First-principles data

WRuB2 (Pmc21)
functional: r²SCAN
shear modulus of elasticity: 120 GPa
modulus of elasticity: 322 GPa

ScZrTi2As2 (I4mm, tetragonal)
functional: r²SCAN
shear modulus of elasticity: 78 GPa
modulus of elasticity: 194 GPa

W9H11 (R-3m, rhombohedral)
functional: r²SCAN
shear modulus of elasticity: 159 GPa
modulus of elasticity: 401 GPa

BaTi(BO3)2 (P63/m, hexagonal), ISPIN = 1
functional: r²SCAN+rVV10
shear modulus of elasticity: 30 GPa
modulus of elasticity: 82 GPa

W3Cr3B2C (P-62m, hexagonal)
functional: GGA-PBE
shear modulus of elasticity: 197 GPa
modulus of elasticity: 493 GPa

CuSi2P3 (Imm2, orthorhombic)
functional: r²SCAN
shear modulus of elasticity: 64 GPa
modulus of elasticity: 159 GPa

Ni2CuZn (I-4m2)
functional: r²SCAN
shear modulus of elasticity: 65 GPa
modulus of elasticity: 175 GPa

ScCu4B (R3m, rhombohedral)
functional: r²SCAN
shear modulus of elasticity: 70 GPa
modulus of elasticity: 182 GPa

NaBiHgF6 (P3)
functional: r²SCAN
shear modulus of elasticity: 31.3 GPa
modulus of elasticity: 84 GPa

NaEuTi2O6 (Pmc21, orthorhombic)
functional: r²SCAN
shear modulus of elasticity: 85 GPa
modulus of elasticity: 216 GPa

WO2 (Pbcn)
functional: r²SCAN
shear modulus of elasticity: 132.5 GPa
modulus of elasticity: 345 GPa

Cs2CdNiF6 (Fm-3m, cubic)
functional: r²SCAN+U
shear modulus of elasticity: 36 GPa
modulus of elasticity: 92 GPa